Si2CN4 (Aea2), Sb on C's site, with the pure elements as reservoirs
functional: rev-vdW-DF2 with HSE06 band edges
remark: not converged with the cell's size; not checked against measurements
formation energy for E_F in the middle of the band gap: 2.82 eV
stable charge state q at midgap E_F: -1 e

zinc-blende CdTe, I(Te), μ_i = μ_i(pure element) for every species
functional: r2SCAN+rVV10 with HSE06 band edges
remark: not checked against measurements
formation energy for E_F in the middle of the band gap: -0.01 eV
stable charge state q at midgap E_F: 1 e

GeAsSe (Pnna), interstitial O, with the pure elements as reservoirs
functional: DFT-HSE06
remark: a lower state may be missing; not checked against measurements
formation energy for E_F in the middle of the band gap: -0.89 eV
E_f(q = 0, E_F = E_VBM): -0.89 eV

1T-HfS2, Rh(Hf), μ_i = μ_i(pure element) for every species
functional: rev-vdW-DF2 with HSE06 band edges
remark: not checked against measurements
formation energy for E_F in the middle of the band gap: 4.14 eV
stable charge state q at midgap E_F: -1 e